First-principles data

* isolated Nb impurity on an outermost-layer site of the (100) surface of ferromagnetic Ni: BEEF-vdW on rescaled rev-vdW-DF2 geometries (remark: the same calculation in rev-vdW-DF2 missed its lab check on pure metals) reaction energy for substituting Nb for Ni, consuming solid Nb and forming ferromagnetic solid Ni -0.47 eV, solute segregation energy (zero at the corresponding site 5.2 Å deep, negative where this site is more stable) 0.21 eV
* pyridine adsorbed on hydroxylated α-Al2O3(0001), with 5.1 terminal OH and 5.1 bridging OH per nm², intact molecule, surface coverage 0.73 nm^-2: r²SCAN+rVV10 (remark: a bond of the surface opens) minimum N-Al distance between adsorbate N and surface Al 2.01 Å, largest-magnitude change in C-N bond length on adsorption (signed) 0.011 Å
* clean (101̄0) surface of wurtzite ZnO, surface Zn atom (bonded to 3 O, and to Cl of the adsorbate; level with the adsorbate-free surface's top heavy atom) beside reacted SiMe3Cl (split into C3H9Si (on O) and Cl (on Zn)), θ = 0.75 nm⁻²: PBEsol ΔSCF on r²SCAN+rVV10 geometries (remark: its lab check passed, but had no case like this; its calibration, in a metal, may not carry over; other products may be lower) Zn 2p3/2 binding energy (referenced to the vacuum level of the adsorbate-free surface, calibrated to one measured line) 1026.32 eV
* Ti(CH₃)Cl₃ on H-precovered (8.8 nm⁻²) Al-terminated γ-TiAl(110), slab cell with a surface area of 1.37 nm²: optB88-vdW//rev-vdW-DF2 (remark: the same calculation in rev-vdW-DF2 missed its lab check on clean surfaces) binding energy to the surface (negative if bound) -2.55 eV, adsorption energy penalty vs. the clean surface (positive = weaker binding) -0.16 eV
* decomposition step of surface-bound cyclic CCCHCHCHCH to cyclic CCCCHCHCH plus adsorbed H on Rh(100): optB88-vdW//rev-vdW-DF2 (remark: the same calculation in rev-vdW-DF2 missed its lab check) forward activation barrier from the adsorbed reactant 1.67 eV
* reaction of the HF₂⁻ anion with Si(NH₂)₃–NHBH₂ (model compound for SiBN) that cleaves the Si–N linkage in water, plus 3 explicit H2O, etchant conc. 1 M, proceeding associatively: ωB97M-V/SMD//B3LYP-D4 (remark: this method missed its lab check; probably overstates the barrier, as another protonated group would leave first; ωB97M-V's Si-N barriers are far below those from measured etch rates) gas-phase electronic contribution to the activation free energy at 25 °C 19.7 kJ/mol, vibrational zero-point term in the activation Gibbs energy at T = 25 °C -21.7 kJ/mol, thermal enthalpy component of the free energy barrier at 25 °C 1.6 kJ/mol, -TΔS term in the Gibbs free energy barrier at 25 °C -3.0 kJ/mol
* gaseous SnMe2F2, name: difluorodimethyltin: binary-encounter-Bethe (BEB) theory on G0W0 levels//ωB97X-D3(BJ) (remark: this method missed its lab check) maximum total EI cross section 11.7 Å²
* Pt(111)/m-HfO₂(010)/Pt(111) MIM stack, O atom (bonded to 3 Hf at 2.02 to 2.22 Å; 2.6 Å from the defect's centre; 3.7 Å into the monoclinic HfO2(010) from the electrode's outer plane) at interstitial O (1.9 Å into the monoclinic HfO2(010) from the electrode's outer plane) in a stack: LAK ΔSCF on r²SCAN geometries (remark: atoms' shifts narrowly missed their lab check; one small model of the interface; the shift's zero is unsure by a few tenths of an eV) O 1s core-level binding-energy shift ΔEB from the mean peak position 3 to 5.5 Å from the metal in monoclinic HfO₂(010) with the defect absent -0.56 eV
* zinc-blende GaAs, interstitial tungsten, charge +3, spin 3/2, about Td symmetry, nucleus: Ga with 4 As at 2.43 to 2.51 Å, 4.73 Å from the atom with the most spin, mean of 12 alike: r²SCAN on HSE06 geometries net unpaired spin inside the atomic Voronoi polyhedron 0.006 electrons
* product complex of the gas-phase silylation Cu(dmap)2 + SiHCl3 → Cu(SiCl3)(dmap) + Hdmap, doublet; Hdmap: 1-dimethylamino-2-propanol, dmap: 1-dimethylamino-2-propoxide: PW6B95-D3(BJ)//ωB97X-D3(BJ) (remark: not checked against measurements) ΔH(298 K) relative to separated reactants -35.4 kJ/mol
* (101)-oriented alpha-cristobalite SiO₂ with 4.9 Q3 Si-OH surface sites per nm², band of the Si-O stretch of OH bonded to Si (mixed with the bend of OH bonded to Si; motion of the slab's own bonds; one mode per cell) at the reacting site before the step Hf-O-H* + Hf(NMe2)4 → Hf-O-Hf(NMe2)3* + HNMe2 (earlier: HfCl4 binds at O-H and loses Cl as HCl, then H2O replaces the grafted group's Cl with OH, releasing HCl (three times)), 1.6 nm² per periodic cell: r²SCAN+rVV10 (remark: not checked against measurements) out-of-plane IR intensity per cell 60 km/mol
* dissociation of HF* into F* and H* on the Al-terminated ZrAl₃(110) surface of the D0₂₃ phase: harmonic transition-state theory on rev-vdW-DF2 (remark: this method missed its lab check on barriers) log10(k1/s⁻¹), forward step, T = 200 °C 12.6, log10(k1/s⁻¹), forward step, T = 300 °C 12.5, log10(k1/s⁻¹), forward step, T = 400 °C 12.4, log10 kb (s⁻¹ per site, unit coverages) at 300 °C -3.5, log10 of the reaction probability per gas-surface collision at 300 °C -0.1